Simulation summary

- KN2O2SF5 [P2_1/m], P(O) (2-fold site), 1 in 8: r²SCAN+rVV10 total magnetic moment per cell 1 Bohr magnetons, highest spin moment of any atom 0.261 Bohr magnetons
- In2Ga2SnO8 [P-1]: optB86b-vdW theoretical largest gap near EF 1.657 eV, theoretical HOMO-LUMO gap 1.657 eV
- RhAuGa3 [C2/m]: PET-MAD-S 1.6 (machine-learned potential) (remark: doubtful) heat of formation -0.35 eV/atom
- tetragonal InTe [I4/mcm], I(Te), 1 in 16: DFT-HSE06 (remark: doubtful) energy of substitution 0.54 eV
- Cs2TaBrI5 [I4mm], Se substituting for Br, 1 in 4: DFT-PBEsol N(E) within ~0.4 eV of EF 0.619 states/eV per atom
- Ba3Ti2PbO9 [P-3m1], N(O) (next to 2 Ti), 1 in 18: PBEsol0 (remark: doubtful: the run may have ended in a false, metastable or unconverged electronic or spin state) theoretical largest gap near EF 1.250 eV, theoretical HOMO-LUMO gap 0.000 eV
- LiAuC2 [P-6m2]: DFT-r2SCAN cell volume per atom 16.4 Å³/atom
- AgAlTe2 [Pmn2_1]: SevenNet-0 (machine-learned potential) softest optical mode frequency at q = 0 (negative if unstable) 26.21 cm-1
- Pt4LiCu11 [Pmmm], middle pair: DFT-HSE06 (remark: doubtful: it includes the strain energy of another functional's geometry) energy of the pair relative to the two isolated defects 0.057 eV
- Ag4Zn2Ga5(110) surface [C2/m], 8.7 Å film: DFT-r2SCAN N(E) within ~0.2 eV of EF 0.271 states/eV per atom
- TeI4 [P-1], Se(I) (1-fold site), 1 in 24: SOGGA (remark: doubtful) total magnetic moment per cell 0.918 Bohr magnetons
- TiTaNiAu [P4mm]: r²SCAN+rVV10 heat of formation -0.34 eV/atom
- Au3Zn [R-3m]: PET-MAD-S 1.6 (machine-learned potential) G_Hill 20.25 GPa, polycrystalline Young's modulus (Hill) 57.25 GPa, elastic constant C11 128.0 GPa, elastic constant C12 101.0 GPa, elastic constant C13 91.99 GPa, elastic constant C33 176.2 GPa
- Sc4SbP2S [Cmmm]: PET-MAD-S 1.6 (machine-learned potential) heat of formation -1.62 eV/atom
- ordered PtS1.5Se0.5, Rh(Pt) (site 3 of 3) in a sheet, 1 in 12: DFT-HSE06 theoretical largest gap near EF 2.223 eV, theoretical HOMO-LUMO gap 0.000 eV
- LaIrCu [C2/m]: optPBE-vdW N(E) within ~0.4 eV of EF 0.548 states/eV per atom